Computed values

compound	symmetry	functional	remark	result
FeVBaO4	#8	PBE+U	-	net moment 0.00 μB per atom
ZrTi2HfO8	#25	PBEsol	without LO-TO splitting	top optical phonon 692 cm⁻¹
Ni3Mn9O16	#5	r2SCAN	-	largest spin moment on one atom 4.420 μB
NbZr2CN2	#6	MACE-MPA-0 (machine-learned potential)	-	bulk modulus 230 GPa